{"compound": "Ti(CH3)Cl* → TiCl* + CH3* on the Si/Ti-terminated C54-TiSi2(131) surface, indexed with a < b < c", "method": "rev-vdW-DF2", "remark": "the surface itself rearranges", "Ti–C distance in the transition state, breaking bond [Å]": 3.85, "transition-state imaginary-mode wavenumber with immobile slab atoms, sign dropped [cm^-1]": 27, "Bader charge on the adsorbate in the transition state (net) [e]": 0.02, "zero-point vibrational energy correction to the forward reaction barrier [eV]": -0.03}